Calculated properties

* Ba2BiTaO6 (space group #148): PBEsol energy relative to the Pmm2 structure -128.1 meV/atom